First-principles data

| Crystal | Space group | Functional | Remark | net spin moment [Bohr magnetons per atom] |
|---|---|---|---|---|
| RbNiInF6 | Imma | PBE+U | - | 0.00 |
| monoclinic FeMn<sub>2</sub>Ni | P2/m | PBEsol | doubtful | 0.30 |
| MnNbO4 | I-4m2 | vdW-DF-C09 | - | 0.64 |
| cubic BaSrFeBiO<sub>6</sub> | F-43m | r2SCAN | - | 0.30 |